Calculated properties

Mo4S5Se3 (space group P3m1), neutral S-on-Mo antisite (site 4 of 4), 36-atom cell, from the pure elements / PBE+D3(BJ) / ΔEf 5.60 eV
SnSi5C6 (space group Cm), neutral C interstitial, 24-atom cell, from the pure elements / DFT-r2SCAN (remark: doubtful: it includes the strain energy of another functional's geometry) / ΔEf 5.54 eV
ordered MoS0.75Se0.75Te0.5 (space group Pm), neutral vacant Te site (site 2 of 2), 24-atom cell, from the pure elements / PBE+D3(BJ) / ΔEf 2.44 eV
ordered Hf0.5Zr0.5SeTe (space group P3m1), neutral vacant Hf site, 24-atom cell, from the pure elements / PET-MAD-S 1.6 (machine-learned potential) (remark: doubtful: it includes the strain energy of another functional's geometry) / ΔEf 5.29 eV
SbNiO3 (space group R3), neutral Sb vacancy (site 2 of 2), 40-atom cell, from the pure elements / DFT-PBE / ΔEf 2.12 eV
AlGaInAs3 (space group P3m1), neutral vacant As site (next to 1 Al and 3 Ga), 24-atom cell, from the pure elements / PBE+D3(BJ) (remark: doubtful) / ΔEf 2.96 eV
ordered Sc0.5In0.5N (space group R-3m), neutral vacant N site (next to 6 In), 32-atom cell, from the pure elements / DFT-r2SCAN (remark: doubtful) / ΔEf 2.15 eV
Au2Cu (space group P-3m1), neutral Au vacancy, 27-atom cell, Au-rich / DFT-PBE / ΔEf 0.66 eV
Li2TaNbO6 (space group R3), neutral Li vacancy (site 1 of 2), 40-atom cell, from the pure elements / MACE-MPA-0+D3(BJ) (machine-learned potential) / ΔEf 4.46 eV
ZnSe, neutral native Zn interstitial, 32-atom cell, Se-rich / DFT-PBE / ΔEf 4.05 eV
ZrTi3Si8 (space group Cm), neutral Zr-on-Ti antisite (site 1 of 2), 24-atom cell, from the pure elements / WC (remark: doubtful: it includes the strain energy of another functional's geometry) / ΔEf 0.00 eV
ordered Ge0.2Si0.8 (space group R3m), neutral vacant Si site (site 2 of 8), 40-atom cell, Ge-rich / RPBE (remark: doubtful: it includes the strain energy of another functional's geometry) / ΔEf 3.03 eV
AlB3N4 (space group Pm), neutral vacant N site (site 3 of 4), 32-atom cell, from the pure elements / rev-vdW-DF2 / ΔEf 4.56 eV
2H-MoS2 (space group P63/mmc), neutral native Mo interstitial, 24-atom cell, S-rich / PET-OMat-S (machine-learned potential) (remark: doubtful: it includes the strain energy of another functional's geometry) / ΔEf 4.13 eV
Al5P4As (space group I-4), neutral Al interstitial, 40-atom cell, from the pure elements / SCAN (remark: doubtful: it includes the strain energy of another functional's geometry) / ΔEf 4.37 eV
rock-salt LaSe, neutral vacant Se site, 32-atom cell, Se-rich / DFT-r2SCAN / ΔEf 4.96 eV
NiPt3Si4 (space group Pm), neutral native Ni interstitial, 32-atom cell, from the pure elements / DFT-PBEsol / ΔEf 0.25 eV
ordered CdS0.25Se0.75 (space group P3m1), neutral vacant Cd site (site 3 of 4), 32-atom cell, from the pure elements / DFT-PBEsol / ΔEf 3.20 eV
ordered Hf0.2Ti0.8Se2 (space group P-3m1), neutral vacant Se site (site 4 of 5), 45-atom cell, from the pure elements / MACE-MPA-0 (machine-learned potential) (remark: doubtful: it includes the strain energy of another functional's geometry) / ΔEf 1.77 eV
Al5Sb4Bi (space group I-4m2), neutral native Al interstitial, 50-atom cell, from the pure elements / DFT-PBE (remark: doubtful) / ΔEf 1.82 eV
ordered InSe0.75S0.25 (space group P3m1), neutral antisite S on the Se sublattice (site 3 of 3), 32-atom cell, from the pure elements / r²SCAN+D4 (remark: doubtful: it includes the strain energy of another functional's geometry) / ΔEf -0.17 eV
ordered Ge0.75Si0.25O2 (space group Immm), neutral vacant O site (site 1 of 3), 36-atom cell, from the pure elements / DFT-r2SCAN / ΔEf 5.16 eV
CuIr (space group R-3m), neutral B interstitial, 32-atom cell, Cu-rich / DFT-PBE (remark: doubtful: it includes the strain energy of another functional's geometry) / ΔEf 0.33 eV
MnIn2O4 (space group Fd-3m), neutral Mn-on-In antisite, 28-atom cell, from the pure elements / DFT-PBEsol (remark: doubtful) / ΔEf 0.30 eV
InGa2Al3P6 (space group Cm), neutral P vacancy (site 1 of 6), 36-atom cell, from the pure elements / DFT-PBEsol / ΔEf 2.67 eV
TaNbC2 (space group P3m1), neutral H interstitial, 36-atom cell, from the pure elements / PET-OMat-S (machine-learned potential) / ΔEf 1.12 eV
Cd2STe (space group R3m), neutral Te interstitial, 28-atom cell, from the pure elements / SevenNet-l3i5 (machine-learned potential) / ΔEf 1.21 eV
GaSe, neutral vacant Se site in a sheet, 36-atom cell, Se-rich / DFT-r2SCAN (remark: doubtful: it includes the strain energy of another functional's geometry) / ΔEf 3.11 eV
MoTaS2Se2 (space group P3m1), neutral vacant Ta site, 24-atom cell, from the pure elements / DFT-r2SCAN (remark: doubtful: it includes the strain energy of another functional's geometry) / ΔEf 4.35 eV
Mg2Cd3O5 (space group C2/m), neutral Mg vacancy, 30-atom cell, from the pure elements / MACE-MPA-0 (machine-learned potential) / ΔEf 5.90 eV
AlGa5Ru6 (space group Pmmm), neutral vacant Ga site (site 2 of 3), 24-atom cell, from the pure elements / DFT-r2SCAN / ΔEf 3.38 eV
Mo4Se5S3 (space group Cm), neutral Se vacancy (site 2 of 5), 24-atom cell, from the pure elements / PBE+D3(BJ) / ΔEf 2.89 eV